Q: What does LAK on r²SCAN geometries give for an In atom (bonded to 5 O; 1.99 Å from the defect) at an O vacancy (charge +2; the missing O was bonded to 2 In and 2 Ga; nearest metals In at 2.0 Å, Ga at 2.3 Å, Ga at 2.4 Å, In at 2.5 Å and In at 3.5 Å) in amorphous In-Ga oxide (In:Ga = 1:2) (remark: such values missed their lab check, which had only other elements; a learned potential made the glass; the sign means little, as η is near 1)?
A: The C_Q (e²qQ/h) of ¹¹⁵In is 230 MHz.